DFT-LDA predicts that YTa3O9 (#11) has a volume of 12 Å³ per atom.

r2SCAN+rVV10 predicts that BaThN2 (#194) (remark: no self-trapped carrier was found) has a hole self-trapping energy of 0.00 eV.

HSE06 hybrid DFT predicts that Ca2AlO3Cl (#129) has a calculated least direct gap of 6.58 eV.

r2SCAN meta-GGA gives Hf6FeGa2 (P-62m) a bulk modulus of 119 GPa.

DD-RSH-CAM with spin-orbit coupling predicts that Ba6Sc2Al4O15 (#13) has a calculated excess of the least direct gap over the band gap by DD-RSH-CAM of 0.00 eV.

r2SCAN meta-GGA gives La3CO2 (#71) a bulk modulus of 117 GPa.

RPBE predicts that the (102) surface of Cu3AsSe4 (I-42m) has an adsorption energy of O by RPBE of 1.70 eV, an adsorption energy of OH by RPBE of 0.65 eV and an adsorption energy of O less that of OH by RPBE of 1.05 eV.

r2SCAN meta-GGA predicts that the Vac_O[0] defect in orthoenstatite MgSiO3 has a change of the net moment by a vacancy of 0.00 μB.

r2SCAN+rVV10 predicts that BaGa2B2O7 (#63) has a shear modulus of 35 GPa and a Young's modulus of 93 GPa.

HSE06 with spin-orbit coupling where it matters, at 300 K predicts that AgAl3As2Te2 (#115) has a density-of-states mass of the holes in HSE06 of 1.07 mₑ.

r2SCAN with the RPA's correction gives the Vac_Ta[0] defect in Mn2TaSe6 (#162) an energy of a vacancy of Ta with the RPA's correction of 4.77 eV.

r2SCAN+rVV10 predicts that Sc6Ga2O(100) surface (#225) has a surface energy of 1.4 J/m².